Calculated properties

formula & space group & system & measured & functional & remark & result \\
\hline
Rh$_2$BaGe$_2$ & I4/mmm & (1 0 1) face, t$_{film}$ = 3.9 Å & - & HSE06 & - & work function 4.26 eV \\
NiMn$_2$Cr & Fm$\bar{3}$m & (1 1 0) face, t$_{film}$ = 8.0 Å & - & PBEsol & doubtful & density of states within about 0.2 eV of the Fermi level 0.863 states/eV per atom; spin polarisation near the Fermi level -8.85 %; largest spin moment on one atom 3.234 μB \\
I & Cmcm & - & I2 (orthorhombic): band gap 1.3 eV (approximate value) & SCAN+rVV10 & - & calculated widest gap near the Fermi level 1.323 eV; calculated gap between filled and empty levels 1.323 eV \\
SnGaBa$_2$As & P2$_1$/m & (0 1 0) face, t$_{film}$ = 6.9 Å & - & PBEsol & - & work function 3.52 eV \\
NiTaSi & R$\bar{3}$m & (10$\bar{1}$1) face, t$_{film}$ = 6.6 Å & - & HSEsol & - & density of states within about 0.2 eV of the Fermi level 0.577 states/eV per atom \\
D022 Pd$_3$Ta & I4/mmm & iron-for-palladium substitution (Fe$_\text{Pd}$) (site 1 of 2), substituted fraction x = 1/27 & - & PET-OMat-S (machine-learned potential) & - & substitution energy 1.02 eV \\
ZrMoZn4 & F-43m & Mn substituting for Mo, 1 in 4 & - & PBEsol & doubtful & net spin moment of the cell 2.345 μB \\
HgZn4STe4 & R3m & - & - & r2SCAN & - & formation energy -0.50 eV per atom \\
CdBaS$_2$ & Pnma & (0 0 1) face, t$_{film}$ = 6.9 Å & - & HISS & - & calculated smallest direct gap 3.555 eV \\
Cd$_2$GeSiP$_4$ & I$\bar{4}$ & mercury-for-cadmium substitution (Hg$_\text{Cd}$) (site 2 of 2), substituted fraction x = 1/10 & - & PBEsol & - & substitution energy 0.40 eV \\
Al$_4$PtSi & R$\bar{3}$m & (10$\bar{1}$0) face, t$_{film}$ = 3.7 Å & - & PBEsol & - & surface energy 1.43 J/m² \\
Pt8In & I4/mmm & (100) surface, 16.8 Å film & - & r2SCAN & - & mean distance to the nearest neighbour 2.742 Å; distance between the film's outermost nuclei 15.27 Å; shortest distance between two atoms 2.699 Å \\